DFT results

- Sb diffusion within the Σ5 symmetric tilt grain boundary with (210) boundary plane and [001] tilt axis in fcc Ir: RPBE (remark: the same calculation in r2SCAN missed its lab check) segregation energy relative to the most stable site in bulk Ir (negative = favourable) -1.17 eV